1. beta-lead dioxide in No. 136, vanadium substitutional on Pb, 1 out of 8: SCAN (remark: doubtful: it includes the strain energy of another functional's geometry) ΔE_sub -4.8 eV
2. Mo7 Nb9 in No. 221, point defect Sn(Nb) (next to 7 Mo and 1 Nb), 1 out of 18: GGA-PBEsol ΔE_sub 0.8 eV
3. Cs1 Cu1 S1 in No. 63, point defect P(S), 1 out of 12: HSE ΔE_sub 2.4 eV
4. Mg1 Se1 Te2 Zn2 in No. 156, point defect As(Te) (next to 3 Mg and 1 Zn), 1 out of 18: GGA-PBEsol ΔE_sub 1.4 eV
5. Ge1 N2 Ti4 in No. 63, point defect Sn(Ti) (14-fold site), 1 out of 24: HSE ΔE_sub 4.5 eV
6. K3NaCu2As2 in Pm, Pb substituting for Na, 1 in 4: PET-OMAD-S (machine-learned potential) ΔE_sub 1.1 eV
7. Mo3 Nb1 Se7 Te1 in No. 1, point defect W(Mo) (next to 5 Se and 1 Te), 1 out of 6: r2SCAN+D3(BJ)-ATM (remark: doubtful: it includes the strain energy of another functional's geometry) ΔE_sub 0.4 eV
8. Fe2 Nb1 V1 in No. 123, point defect Ta(V), 1 out of 8: r2SCAN+rVV10 (remark: doubtful) ΔE_sub 0.2 eV
9. MgAl6HfN8 in C2/m, S substituting for N (site 2 of 4), 1 in 16: LDA (remark: doubtful: it includes the strain energy of another functional's geometry) ΔE_sub 3.7 eV
10. Mg2 S8 Sc1 Ti3 in No. 166, point defect As(S) (next to 1 Mg and 3 Ti), 1 out of 16: GGA-PBEsol ΔE_sub 1.7 eV
11. Ag2 Ge1 Mn1 S4 in No. 82, point defect As(S), 1 out of 16: LDA (remark: doubtful: it includes the strain energy of another functional's geometry) ΔE_sub 1.6 eV
12. ilmenite-type calcium stannate, point defect Ag(Ca), 1 out of 8: MACE-MPA-0 (machine-learned potential) ΔE_sub 6.4 eV
13. Al1 Bi1 F6 in No. 148, point defect Ge(Bi), 1 out of 4: MACE-MPA-0 (machine-learned potential) ΔE_sub 2.1 eV
14. Ge1 Si5 in No. 3, point defect C(Ge), 1 out of 8: GGA-PBEsol ΔE_sub 1.1 eV
15. AgAl7 in R-3m, Ga substituting for Al (site 1 of 4), 1 in 28: HSE ΔE_sub 0.2 eV
16. delafossite cuprous aluminate in No. 166, point defect Pd(Cu), 1 out of 16: MS1 (remark: doubtful: it includes the strain energy of another functional's geometry) ΔE_sub 0.5 eV
17. Ag1 Ba1 Na1 Se4 Sn1 in No. 82, point defect Pb(Na), 1 out of 4: GGA-PBEsol ΔE_sub 2.0 eV
18. As5 Nb4 Rh5 in No. 82, point defect S(As) (8-fold site), 1 out of 15: HSE (remark: doubtful: it includes the strain energy of another functional's geometry) ΔE_sub 1.0 eV
19. Pt1 S7 Sn3 Te1 in No. 160, point defect Al(Sn), 1 out of 6: r²SCAN ΔE_sub -1.0 eV
20. Y2PdCuAl4 in Amm2, Zn substituting for Al (12-fold site), 1 in 16: r2SCAN+SOC (remark: doubtful: it includes the strain energy of another functional's geometry) ΔE_sub 0.4 eV
21. Mo1 Pt3 Ru3 Ta1 in No. 187, point defect Co(Pt), 1 out of 9: r²SCAN ΔE_sub 0.8 eV
22. L12 titanium trialuminide, point defect In(Al), 1 out of 24: HSE ΔE_sub 0.8 eV
23. Al1 Nb5 Sn2 in No. 15, point defect Ta(Nb) (15-fold site), 1 out of 20: r²SCAN ΔE_sub 0.2 eV
24. Nb1 Ni1 P2 in No. 194, point defect Ta(Nb), 1 out of 8: MACE-MPA-0 (machine-learned potential) ΔE_sub 0.3 eV